DFT results

## amorphous InGaZnO4 with a surface OH concentration of 6.9 per nm², reaction O-SiH3* + H2O → O-SiH2(OH)* + H2 (co-reactant's ligand exchange; following O-H* + SiH3(NiPr2) → O-SiH3* + HNiPr2; the grafted Si is bonded to one O of the surface), periodic surface cell, 1.16 nm²
r2SCAN+rVV10 results
remark: not checked against measurements; one patch of a glass that a learned potential made
adsorption energy of the reactant before it reacts (negative values mean binding): -1.13 eV
reaction energy from separated reactants to separated products: -1.33 eV
reaction energy ΔE, separated reactants → separated products, at the most favorable site found: -1.41 eV
energy of the adsorbed products relative to the separated reactants, before desorption: -1.39 eV
product desorption energy: 0.06 eV

## gaseous Ge(allyl)2, name: bis(allyl)germanium
binary-encounter-Bethe (BEB) theory on Hartree-Fock orbitals with an ωB97M-V threshold results
remark: not checked against measurements
peak total electron-impact ionisation cross-section: 18.7 Å²
electron impact energy at maximum σ_ion: 68 eV

## aqueous half-reaction [RuF(OH)4(H2O)]⁻ + H⁺ + e⁻ ⇌ [RuF(OH)3(H2O)2]⁻
ωB97M-V/SMD//B3LYP-D4 with no outer waters results
remark: this method missed its lab check; the method's mean absolute error on like measurements is 0.49 V
standard reduction potential vs. SHE: 0.49 V

## Ta vacancy in a stack of monoclinic HfO2(001) between TaN(001) electrodes, in the interfacial atomic layer of the electrode at interface 1, 4 N and 1 O nearest neighbours, areal density 7.5×10¹³ cm⁻²
LAK results
remark: one site in one model; includes another atom's leaving its site; another form of the defect shifts it differently; includes a wider rearrangement of the stack; only its sign was checked against measurements
ΔΦB,n (> 0 when the effective work function increases): -0.12 eV

## ferroelectric LiNbO3 (space group R3c), Zn atom occupying a Nb lattice site, Δμi = 0 for all elements, relative to the elemental phases
r2SCAN with HSE06 band edges results
remark: not checked against measurements
formation energy (EF = Eg/2): 7.78 eV
lowest-formation-energy charge state at midgap: -3 e

## RuAl (space group Pm-3m), freestanding (110) thin film (t = 2.95 nm), 14 atomic planes, ordered array of 7.9 O adatoms per nm² on the upper surface, at 300 K, current flow in the [1-10] direction
PBEsol on rescaled r2SCAN geometries results
remark: not checked against measurements; functionals differ widely on its moments
width-normalized ballistic conductance: 31.6 G₀/nm
Sharvin conductance per unit area: 0.832 ×10¹⁵ S/m²
ballistic conductance per unit area relative to bulk: 0.607
fraction of bulk conductivity at the same constant scattering time: 0.469
ballistic conductance relative to the clean film along the same crystal direction: 0.895

## conversion of SiF2(OSiH3)2 and H3PO4 to SiF2(OSiH3)(OP(O)(OH)2) and SiH3(OH) in aqueous medium, undissociated species, c = 1 mol/L, pure H2O as implicit solvent only
LC-ωPBE-D3(BJ)/SMD//B3LYP-D4 results
remark: checked against only a few measurements
reaction free energy at 25 °C: 22.6 kJ/mol

## cubic AlAs, C atom occupying an Al lattice site
r2SCAN with HSE06 band edges results
remark: this method missed its lab check
trap level Et − Ev (+1/0): 1.25 eV
donor ionization energy (+1/0): 0.84 eV
acceptor ionization energy (0/-1): 1.70 eV
trap depth Ec − Et (0/-1): 0.39 eV

## vitreous Hf2Si2O5N2, reaction Si-N + H2O → Si-OH + H-N of one molecule with one Si-N bond, minimum from a search over such bonds
rev-vdW-DF2 on r2SCAN+rVV10 geometries results
remark: barely checked against measurements; a learned potential made the glass; probably about 0.2 eV too low, to judge by coupled cluster on molecules; the search is unsure in glasses with a metal
saddle-point energy (isolated molecule + pristine glass taken as zero): -0.12 eV

## amorphous SiO2 (4.1 OH/nm²), etch step (*O)2SiF2 + HF(g) + NH3(g) → (*O)SiF3 + *OH + NH3(g) (HF breaking the Si-O back bond, with NH3 as the proton's relay), reactant-state bonds at one Si centre: r(Si–F) = 1.58/1.58 Å, r(Si–O) = 1.59/1.61 Å, cell area = 1.45 nm²
r2SCAN+rVV10 results
remark: one patch of a glass that a learned potential made; one site of one small amorphous model; the reference surface relaxed to a lower form; the saddle covers only a later part of the step; the surface is metastable, as it has a lower form
transition-state Bader charge of the reacting O atom: -1.52 e
transition-state Bader charge of the reacting Si atom: 3.38 e
transition-state Bader charge of the reacting F atom: -0.87 e
transition-state Bader charge of the reacting N atom: -1.11 e

## wurtzite AlN with B on 8.33% of the cation sites, (0001) film at -1% biaxial strain, one quasi-random Al44B4N48 cell, single domain
GGA-PBEsol results
remark: not checked against measurements
piezoelectric coefficient e33: 1.29 C m⁻²
piezoelectric coefficient e31: -0.66 C m⁻²
piezoelectric coefficient e15: -0.37 C m⁻²
clamped-film piezoelectric coefficient e31,f: -1.03 C m⁻²

## rutile MgF2 (space group P42/mnm), Si on Mg's site
HSE results
remark: the host's gap may be too narrow
trap level Et − Ev (+2/0): 6.69 eV
trap depth Ec − Et (+2/0): 2.77 eV